Calculated properties

According to r²SCAN, NbMnNi6 in No. 123 has a volume dependence of the magnetic moment, ∂ln m/∂ln V of 0.98 and a modulus of hydrostatic compression of 203 GPa.

At the r²SCAN+rVV10 level, Ba2SrS3 in No. 71 shows a linear pressure coefficient of Eg of -35.0 meV/GPa, a calculated dE_g/d ln V of 1.70 eV, a calculated slope of the minimum direct gap vs. ln(V/V0) of 2.33 eV and a modulus of hydrostatic compression of 48.5 GPa.

According to r²SCAN, Y2HfRh3 in No. 164 has an E_form of -0.86 eV/atom.

At the r²SCAN level, Mg8Al3 in No. 2 shows an elastic constant C24 of -5.0 GPa, an elastic constant C25 of -4.0 GPa, an elastic constant C26 of 1.3 GPa, an elastic constant C34 of -2.1 GPa, an elastic constant C35 of 1.5 GPa and an elastic constant C36 of 0.5 GPa.

According to r²SCAN+rVV10, Ba2MnS4 in No. 139 has a Ba 5d contribution to N(EF) in states per eV per Ba atom of 0.097, a Mn 3d contribution to N(EF) in states per eV per Mn atom of 0.13 and a S 3p contribution to N(EF) in states per eV per S atom of 0.99.

According to HSE, HgCdSe2 in P-4m2 has a calculated lowest direct bandgap of 0.64 eV, a calculated E_gap with SO coupling of 0.52 eV and a calculated direct gap Eg,dir with spin-orbit coupling included of 0.52 eV.

According to r²SCAN, MgZr2Cu3 in No. 164 has a Bader partial charge averaged over Mg sites of 1.55 e, a Bader partial charge averaged over Zr sites of 1.32 e and a Bader partial charge averaged over Cu sites of -1.40 e.

According to r²SCAN+U+rVV10, CoTeO4 in No. 10 has an electron effective mass of 0.50 m₀.

At the r²SCAN+rVV10 level, PdHCl5 in No. 8 shows a H–Cl nearest-neighbor distance of 1.30 angstrom and a Pd–Cl nearest-neighbor distance of 2.31 angstrom.

At the r²SCAN level, Ni4Cu in No. 87 shows a magnitude of the Cu quadrupole coupling constant of 1.50 MHz and a max. NQR freq. (Cu) of 0.751 MHz.

At the r²SCAN level, ordered NiIn0.5Ga0.5 in No. 194 shows a reflectance at 450 nm of 42 %, a reflectance at 550 nm of 49 %, a reflectance at 633 nm of 47 % and a reflectance at 650 nm of 47 %.

According to r²SCAN+rVV10, Ag2PbIrCl8 in No. 10 has a mean atomic volume of 24.1 Å³ per atom.

According to r²SCAN, AgPd2S4 in No. 227 has a mean atomic volume of 19.2 Å³ per atom.

At the r²SCAN+U level, La4Co3MnO12 in No. 2 shows an electric field gradient (EFG) Vzz at manganese nuclei of 0.56 ×10²¹ V/m², a (Vxx − Vyy)/Vzz at the Mn site of 0.29, a magnitude of the Mn quadrupole coupling constant of 4.49 MHz and a max. NQR freq. (Mn) of 1.33 MHz.

According to r²SCAN, NpPu4O10 in No. 87 has a mh (∥ ab) of 49 m₀.

According to r²SCAN, Ta2NbAu2 in No. 139 has an E_form of -0.18 eV/atom.

At the r²SCAN level, Y3Mg3NiPt2 in No. 189 shows an absorptive part of the interband relative permittivity at 0.5 eV of 81, an absorptive part of the interband relative permittivity at 0.75 eV of 56, an absorptive part of the interband relative permittivity at 1 eV of 40, an absorptive part of the interband relative permittivity at 1.25 eV of 24, an absorptive part of the interband relative permittivity at 1.5 eV of 16 and an absorptive part of the interband relative permittivity at 2 eV of 21.

According to r²SCAN+U+rVV10, K3AgMn2Cl9 in No. 164 has a site-projected magnetic moment of Ag of -0.19 μ_B and a site-projected magnetic moment of Mn of 4.27 μ_B.

According to r²SCAN+rVV10, Sr3Zn2Bi4 in C2/m has a mean atomic volume of 31.3 Å³ per atom.

At the r²SCAN level, K2Tl2OsO6 in No. 12 shows an Os–O nearest-neighbor distance of 1.84 angstrom, a Tl–O nearest-neighbor distance of 2.48 angstrom and a K–O nearest-neighbor distance of 2.64 angstrom.

According to r²SCAN+U, Mn(AsF6)2 in No. 122 has a Mn 3d orbital occupancy per atom of 5.1, a normalized first moment of the occupied Mn 3d projected density of states about the VBM of -1.02 eV, an As 4s orbital occupancy per atom of 0.6, a normalized first moment of the occupied As 4s projected density of states about the VBM of -9.87 eV, an As 4p orbital occupancy per atom of 0.9 and a normalized first moment of the occupied As 4p projected density of states about the VBM of -6.09 eV.

According to r²SCAN, La3Mg2Pt3 in No. 193 has a ρλ along the worst axis of 26.7 ×10⁻¹⁶ Ω m².

At the r²SCAN level, the 121Sb Mössbauer spectrum of Rh6Cu5Sb in Cmmm shows a Sb IS vs. InSb of 3.18 mm/s, a Sb quadrupole coupling constant of 1.22 mm/s, an electric field gradient (EFG) Vzz at antimony nuclei of -2.79 ×10²¹ V/m² and a (Vxx − Vyy)/Vzz at the Sb site of 0.52.

As measured, NiP2 (C2/c) has a band gap of 0.5 eV (monoclinic, polycrystal, thermal gap, extrapolated to 0 K, resistivity versus temperature). At the r²SCAN with spin–orbit coupling level, monoclinic NiP2 in C2/c shows a r2SCAN band gap with spin-orbit coupling of 0.48 eV.